formula; space group; case; functional; remark; result
isolated neutral B–Mn atom pair; -; lowest-energy state found, separate α and β spatial orbitals; scalar-relativistic r2SCAN; -; "net number of unpaired spins at a separation of 0.8 Å 2; net number of unpaired spins at a separation of 1 Å 2; net number of unpaired spins at a separation of 1.1 Å 2; net number of unpaired spins at a separation of 1.2 Å 2"
β-Ga2O3 (C2/m) with F on 5.56% of the O sites (3.2×10²¹ cm⁻³); -; periodic array of neutral dopants, site beside 3 Ga (1 of them tetrahedral), at the undoped r2SCAN lattice, site symmetry m, no spin-orbit coupling; TASK on r2SCAN geometries; "not checked against measurements; another form is close in energy, and other methods may prefer it"; number of conduction-band electrons per donor 1
pristine Re(0001) surface; -; etch step CH3Cl(g) → CH3 (on 3 Re) + Cl (on 3 Re) (CH3Cl breaking its C-Cl bond), A = 1.05 nm² per surface cell; r2SCAN+rVV10; -; "ΔZPE of activation from the adsorbed state -0.10 eV; zero-point vibrational energy correction to the TS energy, with separated reactants as the zero of energy -0.07 eV; zero-point energy correction to the pre-reaction adsorption energy 0.03 eV; ΔE_ZPE for the reaction, from isolated reactants to product -0.07 eV"
the transition state of the gas-phase ligand exchange Ti(CH3)Cl3 + Si2H6 → TiH(CH3)Cl2 + SiH3SiH2Cl; -; singlet path; ωB97X-D3(BJ); -; "r_Si–Cl (forming bond) 2.36 Å; Mayer bond order of the forming Si-Cl bond 0.59"
α-quartz SiO2; P3221, #154; Va(O) center, charge 0, atom: Si with 3 O at 1.63 to 1.64 Å and 1 Si at 2.41 Å, 1.4 Å from the defect; r2SCAN ΔSCF; "such values missed their lab check; the frozen core may make Si's shifts 10 to 20% too large"; "Si 2p core-level binding energy shift from the defect-free crystal -0.66 eV; initial-state contribution to the Si 2p core-level shift relative to the perfect crystal -0.15 eV; core-hole screening component of the silicon 2p XPS chemical shift vs. the defect-free crystal -0.51 eV"
reaction AlH3(N(CH3)3)* → AlH3* + N(CH3)3* on Al/Ni-terminated NiAl(110) precovered with 12.8 Al per nm²; -; lateral cell area: 0.94 nm²; rev-vdW-DF2; "this method missed its lab check on clean surfaces' barriers; only an estimate, as no saddle converged; the clean surface's value is doubtful"; ΔEa,app (covered − clean), with gas-phase reference states 0.66 eV
Ge(110), with one H on each top Ge atom; -; "etch step (*Ge)(*GeH)GeF2 + F2(g) → (*Ge)GeF3 + *GeHF (F2 breaking the Ge-Ge chain bond; once the site has reacted with 1 HF), 1.36 nm² cell"; r2SCAN+rVV10; -; Δμz per cell (surface with adsorbed products − initial surface, z pointing out of the surface) -0.16 e Å
a-InGaZnO4 at a low density of 5.24 g/cm³; -; "O atom (neighbours Zn at 2.03 Å (which has 4 O), Zn at 2.05 Å (4 O), In at 2.16 Å (5 O), In at 2.26 Å (5 O); 2.39 Å from the defect) at interstitial H (charge 0; as H on metal; nearest metals Zn at 1.7 Å, Zn at 1.8 Å, In at 3.0 Å, Zn at 3.1 Å and Ga at 3.5 Å)"; HSE06 on r2SCAN geometries; "a learned potential made the glass; the structure isn't a minimum in HSE06; this form is never the stable one in HSE06"; "Fermi contact coupling A_iso of ¹⁷O -37.9 MHz; principal ¹⁷O hyperfine coupling constant of smallest magnitude -14.5 MHz; oxygen-17 principal hyperfine parameter A of intermediate magnitude -14.8 MHz; ¹⁷O hyperfine coupling Azz (largest-magnitude principal value) -84.4 MHz"
the reaction CH2CN* → CHCN* + H* on Mo(110); -; -; harmonic transition-state theory on r2SCAN+rVV10//rev-vdW-DF2; the same calculation in rev-vdW-DF2 missed its lab check on barriers; "log10 of the rate constant of the forward reaction in s⁻¹ at 200 °C 7.5; log10 of the rate constant of the forward reaction in s⁻¹ at 300 °C 8.5; log10 of the rate constant of the forward reaction in s⁻¹ at 400 °C 9.2; log10 of the backward rate constant in site⁻¹ s⁻¹ at 300 °C and unit coverages 4.2"
fluorinated monoclinic HfO2(001), with 7.6 bridging F per nm², after adsorbing 3.8 HF per nm²; -; 1.05 nm² cell; r2SCAN+rVV10; "from a provisional projection; the starting surface has a lower form"; "average F–Hf ICOHP of added F bonded to 1 Hf -6.63 eV; mean F-Hf bond order (ICOBI) for added F bonded to 1 Hf 0.76"
short-circuited Ru(0001)/HfO2(111)/Ru(0001) capacitor with a polar Pca2_1 film; -; 6 cation planes thick, hcp Ru strained to fit the film, abrupt single-domain model, polarization counted from cubic fluorite, polarized from bottom to top, with one O vacancy just above cation plane 1 from the bottom (by its place in the cubic fluorite), on a site that is fourfold in the bulk, one per 45 Å², neutral cell; PBEsol with a finer k-mesh on r2SCAN+rVV10 geometries; not checked against measurements; energy of vacancy formation (uncorrected, O2 reservoir at 0 K) 4.63 eV
lanthanum-doped wurtzite GaN (8.33% of cation sites); -; +3% biaxially strained (0001) film, disorder represented by a single Ga44La4N48 SQS, concerted polarization flip through the flat-layered hexagonal structure; HSE06 on r2SCAN+rVV10 geometries; not checked against measurements; ferroelectric switching energy barrier 398.1 meV per formula unit
bare TiN(100); -; "reaction [C4H9S]* + Hf(NMe2)4 → NMe2* + [C4H9S]Hf(NMe2)3 (Hf(NMe2)4 = tetrakis(dimethylamido)hafnium) at a full inhibitor layer of butanethiol (bound by BuSH → C4H9S* + ½ H2; 5.6 per nm²), 1.78 nm² cell"; optB88-vdW//r2SCAN+rVV10; "not checked against measurements; from a constrained structure, not a true saddle; the reference layer relaxed to a lower form"; ETS − E(separated reactants) 6.37 eV
amorphous InZnO_x (In/Zn = 1/3); -; "Zn atom (bonded to 5 O; to 4 O without the defect; 3.64 Å from the defect) at an O vacancy holding one H (charge +1; as H on metal; the missing O was bonded to 2 In and 2 Zn; nearest metals Zn at 1.8 Å, In at 2.2 Å, In at 2.4 Å, Zn at 2.6 Å and Zn at 3.0 Å)"; LAK on r2SCAN geometries; "such values missed their lab check; a learned potential made the glass"; nuclear quadrupole coupling constant C_Q of ⁶⁷Zn -18.8 MHz
NiCp2 adsorbed on hydroxylated monoclinic ZrO2(-111), with 4.5 bridging OH per nm²; -; coverage 0.75 per nm², intact; RPBE-D3//r2SCAN+rVV10; not checked against measurements; ΔE_ads (negative means binding) -0.77 eV
amorphous In-Ga-Zn oxide (In:Ga:Zn = 3:1:1); -; O atom (bonded to 1 In, 1 Ga and 2 Zn at 1.93 to 2.20 Å), defect-free, quenched sample 2; HSE06 on r2SCAN geometries; "such values missed their lab check; a learned potential made the glass"; ¹⁷O C_Q -1.20 MHz
Br-terminated Si(001)-(2×1) except at the reaction site; -; reaction SiH2Cl2(g) → SiHCl2* + H* (dissociative adsorption) at the two atoms of one dimer (bare Si and bare Si), lateral cell area of 2.36 nm²; RPBE//r2SCAN+rVV10; r2SCAN+rVV10 missed its lab check on barriers; "surface reaction barrier from the adsorbed reactant, E_act 0.49 eV; saddle-point energy relative to the separated reactants 0.66 eV; reverse activation energy 1.74 eV; maximum uphill energy along the reaction pathway, from any state to any later one 0.66 eV"
dissociation of adsorbed C2H2 into 2 adsorbed CH on Ru(10-15); -; -; harmonic transition-state theory on optB88-vdW//rev-vdW-DF2; the same calculation in rev-vdW-DF2 missed its lab check on barriers; "log10 of the rate constant of the forward reaction in s⁻¹ at 200 °C 2.1; log10 of the rate constant of the forward reaction in s⁻¹ at 300 °C 4.0; log10 of the rate constant of the forward reaction in s⁻¹ at 400 °C 5.4; log10 of the backward rate constant in site⁻¹ s⁻¹ at 300 °C and unit coverages 0.9; log10 of the reactive sticking coefficient at 300 °C 0.0"
a-InGaZnO (In:Ga:Zn = 5:1:6); -; O atom (bonded to 2 In, 1 Ga and 1 Zn at 1.95 to 2.33 Å), defect-free quenched configuration #2; LAK on r2SCAN geometries; "such values missed their lab check; a learned potential made the glass"; ¹⁷O C_Q -0.94 MHz
polar Pca2₁ phase of Hf0.5Zr0.5O2 with 12.5 cat.% Nb and N on 6.25% of anion sites; -; cell and ions relaxed to zero stress, single Hf14Zr14Nb4O60N4 SQS cell, single-domain state, 1 along the long axis, 3 along P measured from the fluorite phase; HSE06; not checked against measurements; "C11 352 GPa; C22 414 GPa; C33 413 GPa; C23 134 GPa; C13 98 GPa; C12 128 GPa"
gaseous ZrMe; -; -; ωB97M(2)//PBE0-D3(BJ); a ground state's spin is unsure; energy of the quartet relative to the doublet 8.7 kJ/mol
monoclinic Ga2O3; -; H(i)-Va(Ga), charge -2, at a 4-fold site of Ga, 4-fold site of Ga and a 4-fold site of Ga, C1 symmetry, local vibrational mode: the 2nd highest of 2, a bend or wag of H across its bond to O; r²SCAN; -; Δω_harm (¹⁶O → ¹⁸O at an O site 0.97 Å from the defect H) -6.3 cm-1
gas-phase dissociative electron attachment e⁻ + AlMe2(nPr) → AlMe(nPr) + CH3⁻; -; -; B2GP-PLYP-D3(BJ)//ωB97X-D3(BJ); not checked against measurements; thermodynamic energy threshold E_thr at 0 K 3.51 eV
a shorted capacitor of wurtzite Al0.67Sc0.33N (0001) between Ti-ended TiN(111) electrodes; -; 8 cation planes thick, ordered alloy with zigzag chains of the rarer cation, rock-salt TiN strained to fit the film, abrupt single-domain model, with 1/3 N removed for each outermost cation at its top interface, at the top electrode; TASK on r2SCAN+rVV10 geometries; "the same calculation in r2SCAN+rVV10 missed its lab check; the electrode is strained by up to 5.6%; includes any change in the interface's bonding"; electron barrier with polarization pointing away from the electrode minus that with it pointing toward the electrode -0.20 eV